Computed values

Within r2SCAN meta-GGA, RbK2ScF6 in Fm-3m is found to have a net moment of 0.00 μB per atom.